Simulation summary

Task: estimate the r2SCAN+rVV10 result for BaTiO3 (perovskite, 8 f.u.) with 1 Mg-for-Ti and 1 W-for-Ti substitutions (lowest arrangement found, stress-free, space group Cm) (remark: not checked against measurements).
Answer: Ti-site ECoN 5.1, maximum displacement of titanium atoms from their ideal sites 0.19 Å, mean distance between tungsten and its coordinating neighbours 1.924 Å, minimum first-shell bond length R_min of W 1.885 Å, W-site ECoN 5.9 and maximum displacement of tungsten atoms from their ideal sites 0.07 Å